First-principles data

* PbO2 in Pnma: r2SCAN meta-GGA field gradient Vzz (Pb) 4.52 ×10²¹ V/m², field gradient's asymmetry (Pb) 0.78
* FeNbO4 in Pna2_1: r2SCAN+U field gradient Vzz (Fe) 3.79 ×10²¹ V/m², field gradient's asymmetry (Fe) 0.39, field gradient Vzz (Nb) 8.74 ×10²¹ V/m², field gradient's asymmetry (Nb) 0.73, quadrupole coupling size (Nb) 67.6 MHz, highest NQR line (Nb) 10.8 MHz
* MgZr4Co5 in P4/mmm: r2SCAN meta-GGA field gradient Vzz (Mg) -0.48 ×10²¹ V/m², field gradient's asymmetry (Mg) 0.00, quadrupole coupling size (Mg) 2.29 MHz, highest NQR line (Mg) 0.688 MHz
* Zn3Sn in P-1: r2SCAN meta-GGA field gradient Vzz (Sn) -10.4 ×10²¹ V/m², field gradient's asymmetry (Sn) 0.43
* Fe2NiSi in I4/mmm: r2SCAN meta-GGA field gradient Vzz (Fe) 3.19 ×10²¹ V/m², field gradient's asymmetry (Fe) 0.00, field gradient Vzz (Ni) -4.70 ×10²¹ V/m², field gradient's asymmetry (Ni) 0.00, quadrupole coupling size (Ni) 18.4 MHz, highest NQR line (Ni) 9.20 MHz
* LaScIr2Al in I-4m2: r2SCAN meta-GGA field gradient Vzz (La) 9.53 ×10²¹ V/m², field gradient's asymmetry (La) 0.00, quadrupole coupling size (La) 47.5 MHz, highest NQR line (La) 10.2 MHz, field gradient Vzz (Sc) 2.27 ×10²¹ V/m², field gradient's asymmetry (Sc) 0.00
* FeCo2Ga4 in I4/mmm: r2SCAN meta-GGA field gradient Vzz (Ga) 8.42 ×10²¹ V/m², field gradient's asymmetry (Ga) 0.36, quadrupole coupling size (Ga) 34.8 MHz, highest NQR line (Ga) 17.8 MHz
* Tl3BiS3 in P2_1/m: r2SCAN+rVV10 field gradient Vzz (Bi) -1.89 ×10²¹ V/m², field gradient's asymmetry (Bi) 0.76, quadrupole coupling size (Bi) 19.3 MHz, highest NQR line (Bi) 3.06 MHz
* stannite Ag2CdSnSe4: r2SCAN+rVV10 field gradient Vzz (Se) 25.9 ×10²¹ V/m², field gradient's asymmetry (Se) 0.46
* Fr4Pd(PO4)2 in P-1: r2SCAN meta-GGA field gradient Vzz (P) 4.07 ×10²¹ V/m², field gradient's asymmetry (P) 0.80
* NiInTiSe3 in P2_1/m: r2SCAN meta-GGA field gradient Vzz (Ni) -3.59 ×10²¹ V/m², field gradient's asymmetry (Ni) 0.75, quadrupole coupling size (Ni) 14.1 MHz, highest NQR line (Ni) 7.66 MHz, field gradient Vzz (In) 4.50 ×10²¹ V/m², field gradient's asymmetry (In) 0.27
* Sr6SbP2I3 in C2/m: r2SCAN+rVV10 field gradient Vzz (Sb) 5.03 ×10²¹ V/m², field gradient's asymmetry (Sb) 0.02, quadrupole coupling size (Sb) 66.0 MHz, highest NQR line (Sb) 19.8 MHz, field gradient Vzz (P) 1.56 ×10²¹ V/m², field gradient's asymmetry (P) 0.02
* Zr2NiPdCu2Ga2 in P-4m2: r2SCAN meta-GGA field gradient Vzz (Zr) -0.89 ×10²¹ V/m², field gradient's asymmetry (Zr) 0.52, quadrupole coupling size (Zr) 3.77 MHz, highest NQR line (Zr) 1.08 MHz, field gradient Vzz (Ni) 0.19 ×10²¹ V/m², field gradient's asymmetry (Ni) 0.00
* Sc5CuGa4 in P4/mmm: r2SCAN meta-GGA field gradient Vzz (Cu) 1.14 ×10²¹ V/m², field gradient's asymmetry (Cu) 0.00, quadrupole coupling size (Cu) 6.06 MHz, highest NQR line (Cu) 3.03 MHz
* Ca3Pd in Cmcm: r2SCAN meta-GGA field gradient Vzz (Pd) 4.04 ×10²¹ V/m², field gradient's asymmetry (Pd) 0.41, quadrupole coupling size (Pd) 64.5 MHz, highest NQR line (Pd) 18.7 MHz
* CaScPt2Ga in I-4m2: r2SCAN meta-GGA field gradient Vzz (Ca) 3.59 ×10²¹ V/m², field gradient's asymmetry (Ca) 0.00, quadrupole coupling size (Ca) 3.54 MHz, highest NQR line (Ca) 0.759 MHz, field gradient Vzz (Sc) 2.06 ×10²¹ V/m², field gradient's asymmetry (Sc) 0.00
* V12Au3Si in Pmmm: r2SCAN meta-GGA field gradient Vzz (Si) -1.22 ×10²¹ V/m², field gradient's asymmetry (Si) 0.48
* La2Co2Ge in C2/c: r2SCAN meta-GGA field gradient Vzz (La) 11.6 ×10²¹ V/m², field gradient's asymmetry (La) 0.80, quadrupole coupling size (La) 58.0 MHz, highest NQR line (La) 11.6 MHz, field gradient Vzz (Co) 1.25 ×10²¹ V/m², field gradient's asymmetry (Co) 0.98
* FeCoRhPt in I-4m2: r2SCAN meta-GGA field gradient Vzz (Rh) 2.83 ×10²¹ V/m², field gradient's asymmetry (Rh) 0.00
* BaTeF6 in Fdd2: r2SCAN meta-GGA field gradient Vzz (Ba) -11.5 ×10²¹ V/m², field gradient's asymmetry (Ba) 0.44, quadrupole coupling size (Ba) 65.5 MHz, highest NQR line (Ba) 33.8 MHz, field gradient Vzz (Te) -39.1 ×10²¹ V/m², field gradient's asymmetry (Te) 0.06
* Tl2Ni(SO4)2·6H2O in P21/c: r2SCAN+U field gradient Vzz (Tl) -3.85 ×10²¹ V/m², field gradient's asymmetry (Tl) 0.52, field gradient Vzz (Ni) -2.49 ×10²¹ V/m², field gradient's asymmetry (Ni) 0.56, quadrupole coupling size (Ni) 9.76 MHz, highest NQR line (Ni) 5.13 MHz
* Sr4RhPd in C2/c: r2SCAN meta-GGA field gradient Vzz (Rh) -6.61 ×10²¹ V/m², field gradient's asymmetry (Rh) 0.62, field gradient Vzz (Pd) -3.31 ×10²¹ V/m², field gradient's asymmetry (Pd) 0.99, quadrupole coupling size (Pd) 52.9 MHz, highest NQR line (Pd) 14.0 MHz
* LaYIr2Ga2 in P-3m1: r2SCAN meta-GGA field gradient Vzz (La) -14.2 ×10²¹ V/m², field gradient's asymmetry (La) 0.00, quadrupole coupling size (La) 70.9 MHz, highest NQR line (La) 15.2 MHz, field gradient Vzz (Y) -4.50 ×10²¹ V/m², field gradient's asymmetry (Y) 0.00
* Na3Ca2UO6 in C2/m: r2SCAN+U field gradient Vzz (Ca) 2.38 ×10²¹ V/m², field gradient's asymmetry (Ca) 0.10, quadrupole coupling size (Ca) 2.35 MHz, highest NQR line (Ca) 0.503 MHz
* NiSn(BO3)2 in R-3: r2SCAN+U field gradient Vzz (Ni) -0.49 ×10²¹ V/m², field gradient's asymmetry (Ni) 0.00, quadrupole coupling size (Ni) 1.92 MHz, highest NQR line (Ni) 0.958 MHz, field gradient Vzz (Sn) -2.72 ×10²¹ V/m², field gradient's asymmetry (Sn) 0.00
* NiW3(PO4)6 in P1: r2SCAN+U field gradient Vzz (Ni) 0.28 ×10²¹ V/m², field gradient's asymmetry (Ni) 0.94, quadrupole coupling size (Ni) 1.10 MHz, highest NQR line (Ni) 0.623 MHz
* Ag2GaGeS4 in I-4: r2SCAN meta-GGA field gradient Vzz (Ga) 0.15 ×10²¹ V/m², field gradient's asymmetry (Ga) 0.00, quadrupole coupling size (Ga) 0.610 MHz, highest NQR line (Ga) 0.305 MHz, field gradient Vzz (Ge) -0.76 ×10²¹ V/m², field gradient's asymmetry (Ge) 0.00
* TaAl2 in Cmcm: r2SCAN meta-GGA field gradient Vzz (Ta) -23.7 ×10²¹ V/m², field gradient's asymmetry (Ta) 0.63, quadrupole coupling size (Ta) 1818 MHz, highest NQR line (Ta) 373 MHz
* CsMnICl6 in C2: r2SCAN+U+rVV10 field gradient Vzz (Cs) -4.98 ×10²¹ V/m², field gradient's asymmetry (Cs) 0.97, quadrupole coupling size (Cs) 0.413 MHz, highest NQR line (Cs) 0.080 MHz, field gradient Vzz (Mn) 2.65 ×10²¹ V/m², field gradient's asymmetry (Mn) 0.11
* Mg8In2Sb in C2/m: r2SCAN meta-GGA field gradient Vzz (In) 5.47 ×10²¹ V/m², field gradient's asymmetry (In) 0.55, quadrupole coupling size (In) 102 MHz, highest NQR line (In) 16.6 MHz, field gradient Vzz (Sb) 3.81 ×10²¹ V/m², field gradient's asymmetry (Sb) 0.36
* La2CrTaN5 in P2_1: r2SCAN meta-GGA field gradient Vzz (Cr) -3.46 ×10²¹ V/m², field gradient's asymmetry (Cr) 0.50, quadrupole coupling size (Cr) 12.5 MHz, highest NQR line (Cr) 6.53 MHz, field gradient Vzz (Ta) -24.2 ×10²¹ V/m², field gradient's asymmetry (Ta) 0.44
* La3SbO7 in Cmcm: r2SCAN meta-GGA field gradient Vzz (Sb) 11.5 ×10²¹ V/m², field gradient's asymmetry (Sb) 0.07, quadrupole coupling size (Sb) 151 MHz, highest NQR line (Sb) 45.2 MHz